Simulation summary

* Na2H(OH) (Pm): PBEsol magnetic moment per atom 0.00 μB per atom
* KNa2NbSbO14P3 (No. 9): r2SCAN magnetic moment per atom 0.00 μB per atom
* Bi2TeCl (No. 166): optB88-vdW magnetic moment per atom 0.00 μB per atom
* CsTlO (cesium thallium oxide) (No. 156): r2SCAN+rVV10 magnetic moment per atom 0.00 μB per atom
* Mg3In2O6 (magnesium indium oxide) (No. 12): HSE06 magnetic moment per atom 0.00 μB per atom
* LaNiSnH2 (lanthanum nickel tin hydride) (No. 194): r2SCAN+rVV10 magnetic moment per atom 0.00 μB per atom
* Bi12ThO20 (bismuth thorium oxide) (No. 197): r2SCAN magnetic moment per atom 0.00 μB per atom
* NbMoO5(OH) (Pc): r2SCAN magnetic moment per atom 0.00 μB per atom
* Cd2SBr2 (I-4m2): HSE06+D3 magnetic moment per atom 0.00 μB per atom
* MoIn5Se2 (molybdenum indium selenide) (No. 164): r2SCAN+rVV10 magnetic moment per atom 0.00 μB per atom
* Ba2PtCl2 (barium platinum chloride) (No. 164): r2SCAN+D3 magnetic moment per atom 0.00 μB per atom
* PdPt2S6 (palladium platinum sulfide) (No. 14): HSE06 magnetic moment per atom 0.00 μB per atom
* MgPb3 intermetallic (No. 71): r2SCAN magnetic moment per atom 0.00 μB per atom
* Al3SiCN3 (No. 31): r2SCAN+D4 magnetic moment per atom 0.00 μB per atom
* Rb2SeCl4 (P4/mmm): r2SCAN+rVV10 magnetic moment per atom 0.00 μB per atom
* PbPdTe (lead palladium telluride) (No. 198): r2SCAN magnetic moment per atom 0.00 μB per atom
* CsKO (C2/m): vdW-DF3-opt2 magnetic moment per atom 0.00 μB per atom
* NaRbSO3 (No. 164): r2SCAN+rVV10 magnetic moment per atom 0.00 μB per atom
* LaIr2B2 (lanthanum iridium boride) (No. 139): PBEsol magnetic moment per atom 0.00 μB per atom
* KYTe2O6 (No. 62): r2SCAN magnetic moment per atom 0.00 μB per atom
* Ga2Se3 (gallium selenide) (No. 12): HSE06 magnetic moment per atom 0.00 μB per atom
* Lu4PbC2Sb (P-6m2): r2SCAN+rVV10 magnetic moment per atom 0.00 μB per atom
* In2(CH3)4(B12H12) (No. 2): r2SCAN+rVV10 magnetic moment per atom 0.00 μB per atom
* Rb6ZnS4 (P63mc): r2SCAN+rVV10 magnetic moment per atom 0.00 μB per atom